DFT results

wurtzite GaN with Y on 8.33% of the cation sites, stress-free, one quasi-random Ga44Y4N48 cell | HSE (remark: not checked against measurements) | square of the thickness-mode electromechanical coupling factor k_t: 3.6 %